First-principles data

Task: estimate the r²SCAN+U result for cubic Ni-I boracite (B7INi3O13).
Answer: bulk modulus divided by modulus of rigidity 1.72, speed of longitudinal sound waves 8.27 km s⁻¹, shear wave velocity 4.73 km s⁻¹, mean acoustic wave velocity 5.26 km s⁻¹, ΘD 750 K and amorphous limit of the lattice thermal conductivity 2.3 W/(m·K)

Q: What does DFT-r2SCAN give for ScHfS3 (space group P21/m)?
A: The average QTAIM charge of Sc is 1.76 e, the average QTAIM charge of Hf is 2.08 e and the average QTAIM charge of S is -1.28 e.